With AM05, we obtain for hexagonal Pd<sub>2</sub>Cd (P6<sub>3</sub>/mmc) a formation energy of -0.25 eV per atom.
With GGA-PBEsol, we obtain for tetragonal V<sub>7</sub>Mo (I4/mmm) a N(E) within ~0.2 eV of E<sub>F</sub> of 1.515 states/eV per atom.
Calculations on AuAg6 (R-3m) (at 2.5 GPa) with OFR2 yield a N(E) within ~0.2 eV of E<sub>F</sub> of 0.271 states/eV per atom.
Calculations on tetragonal TaFePt<sub>2</sub> (I4/mmm) (spins parallel) with r²SCAN yield a cell volume per atom of 14.9 Å³ per atom.
With GGA-PBEsol, we obtain for monoclinic Ba<sub>2</sub>Ni<sub>2</sub>Sn (C2/c) (remark: without LO-TO splitting) a highest-frequency Γ mode without LO–TO splitting of 150 cm-1.
With OFR2, we obtain for Al8N4AsP3 (Cm) (+2.25% uniaxial strain along [010]) a calculated minimum direct band gap of 0.234 eV.
Calculations on Ta3Pt2 (I4/mmm) with r²SCAN yield a N(E) within ~0.2 eV of E<sub>F</sub> of 0.680 states/eV per atom.
Calculations on trigonal Au<sub>7</sub>Pt<sub>2</sub> (P-31m) with SevenNet-l3i5 (machine-learned potential) (remark: without LO-TO splitting) yield a highest-frequency Γ mode without LO–TO splitting of 124 cm-1.
Calculations on trigonal TiTa<sub>6</sub>Nb<sub>2</sub> (P-3m1) with SCAN+rVV10 yield a cell volume per atom of 17.4 Å³ per atom.
Calculations on tetragonal Pb<sub>2</sub>Cd<sub>3</sub>SeTe<sub>4</sub> (I4mm) with HSE (remark: doubtful: it includes the strain energy of another functional's geometry) yield a formation energy of -0.41 eV per atom.
Calculations on MoNi2Ru2Si6Ta (No. 8) with GGA-PBEsol yield a cell volume per atom of 14.7 Å³ per atom.
With LDA, we obtain for monoclinic K<sub>2</sub>Ga<sub>2</sub>As<sub>3</sub> (P2<sub>1</sub>/c) an effective mass of electrons of 0.13 m₀.
With HSE, we obtain for tetragonal ordered IrIn<sub>0.2</sub>Al<sub>0.8</sub> (P4/mmm) a formation energy of -0.99 eV per atom.
Calculations on rock-salt HgS with GGA-PBEsol yield a N(E) within ~0.2 eV of E<sub>F</sub> of 0.448 states/eV per atom, a mean Fermi velocity ⟨v<sub>F</sub>⟩ of 5.754 10⁵ m/s, a second-order elastic constant C<sub>11</sub> of 110.0 GPa, a second-order elastic constant C<sub>12</sub> of 68.01 GPa and a second-order elastic constant C<sub>44</sub> of 24.15 GPa.
With OFR2, we obtain for orthorhombic Co<sub>4</sub>AgFe (Pmm2) a magnetic moment of 1.58 μB/atom.
Calculations on triclinic C<sub>18</sub>H<sub>15</sub>BrF<sub>3</sub>NO (P1) with DD-RSH-CAM yield a calculated minimum direct band gap of 6.393 eV.
Calculations on rhombohedral Pb<sub>2</sub>Y<sub>2</sub>ZnW<sub>2</sub>O<sub>12</sub> (R-3) with MACE-MPA-0+D3(BJ) (machine-learned potential) yield a polycrystalline shear modulus in the Voigt-Reuss-Hill approximation of 51.10 GPa, a modulus of elasticity (Hill average) of 135.1 GPa, a second-order elastic constant C<sub>11</sub> of 225.8 GPa, a second-order elastic constant C<sub>12</sub> of 131.4 GPa, a second-order elastic constant C<sub>13</sub> of 77.05 GPa and a second-order elastic constant C<sub>33</sub> of 156.1 GPa.
With r²SCAN, we obtain for orthorhombic FeCoPBr (Pmm2) a N(E) within ~0.2 eV of E<sub>F</sub> of 0.641 states/eV per atom and a mean Fermi velocity ⟨v<sub>F</sub>⟩ of 2.398 10⁵ m/s.
Calculations on α-Ti<sub>3</sub>Au with r²SCAN yield a N(E) within ~0.2 eV of E<sub>F</sub> of 1.473 states/eV per atom and a mean Fermi velocity ⟨v<sub>F</sub>⟩ of 1.929 10⁵ m/s.
With HSE, we obtain for hexagonal Y<sub>3</sub>Mn<sub>2</sub>In<sub>3</sub> (P-62m) (remark: doubtful; without LO-TO splitting) a highest-frequency Γ mode without LO–TO splitting of 197 cm-1.
Calculations on rhombohedral Y<sub>4</sub>PdNi<sub>2</sub>Zn (R-3m) with r²SCAN yield a bulk elastic modulus of 84 GPa.
With PBEsol+DMFT, we obtain for tetragonal Na<sub>2</sub>SiMoN<sub>4</sub> (I-4) a calculated band gap of 2.95 eV.
Calculations on monoclinic CaCoS<sub>2</sub>O<sub>8</sub> (C2/m) (-0.5% uniaxial strain along [100]) with BEEF-vdW yield a magnetic moment of 0.25 μB/atom.
Calculations on cubic V<sub>12</sub>Ga<sub>2</sub>SiGe (Fm-3) with PET-OMat-S (machine-learned potential) yield a polycrystalline shear modulus in the Voigt-Reuss-Hill approximation of 27.52 GPa, a modulus of elasticity (Hill average) of 77.94 GPa, a second-order elastic constant C<sub>11</sub> of 177.7 GPa, a second-order elastic constant C<sub>12</sub> of 143.1 GPa, a second-order elastic constant C<sub>44</sub> of 37.53 GPa and a Poisson's ratio from the Hill-averaged bulk and shear moduli of 0.416.
Calculations on monoclinic Co<sub>2</sub>Ni<sub>2</sub>CuRu<sub>2</sub> (Pm) with HSE12 yield a calculated band gap of 0.00 eV.
With r²SCAN, we obtain for tetragonal InTiPt<sub>6</sub> (P4/mmm) a formation energy of -0.73 eV per atom.
With r²SCAN, we obtain for cubic Yb<sub>2</sub>FeH<sub>6</sub> (Fm-3m) (remark: doubtful) a direction-averaged hole mass m<sub>h</sub> (harmonic mean) of 7.422 m₀.
With r²SCAN, we obtain for monoclinic Pd<sub>4</sub>Ag<sub>5</sub> (C2/m) (+0.75% biaxial strain in the (001) plane) a calculated band gap of 0.00 eV.
Calculations on ZnAl2SnO6 (R3) (R3 order with 46% unlike pairs) with SevenNet-l3i5 (machine-learned potential) yield an E − E(R3 order, 100% unlike pairs) of -22.44 meV atom⁻¹.
With vdW-DF-cx, we obtain for tetragonal LaYSc<sub>2</sub>O<sub>6</sub> (P4/mmm) an effective mass of electrons of 0.61 m₀.
With BEEF-vdW, we obtain for tetragonal Ba<sub>2</sub>AgMg<sub>4</sub>Al<sub>3</sub> (P-4m2) a calculated band gap of 0.00 eV.
Calculations on monoclinic MnPtSe<sub>4</sub> (C2/m) with BEEF-vdW (remark: doubtful: it relaxed to a cell whose proportions differ from the given one's by over 8%; without LO-TO splitting) yield a highest-frequency Γ mode without LO–TO splitting of 253 cm-1.